r2SCAN predicts that Na2Ag2Zn15 in R-3m, no. 166 has a volumetric mass density of 6.82 g/cm3, an E_hull (compound itself excluded from the hull) of 25 meV per atom, an E_coh per atom of 1.64 eV/atom and a density of states at the Fermi energy of 0.23 per eV per atom.